* CoPdB2 [P21/c], +1% uniaxial deformation along [010]: DFT-PBEsol average DOS within approximately ±0.4 eV of the Fermi level 0.477 states/eV per atom, strain energy per atom 0.613 meV/atom, uniaxial tensile stress (negative in compression) 2.155 GPa
* YSb2 [P4/nmm]: HSEsol average DOS within approximately ±0.4 eV of the Fermi level 0.443 states/eV per atom